Computed values

crystal & space group & functional & remark & mixing enthalpy with respect to P3m1 Cd2Cl3Br and P3m1 Zn2Cl3Br [meV per atom] \\
\hline
trigonal ordered Zn0.5Cd0.5Cl1.5Br0.5 & #156 & PBE+D3(BJ) & doubtful: the cell and its end members may not have kept one structure & 13.7 \\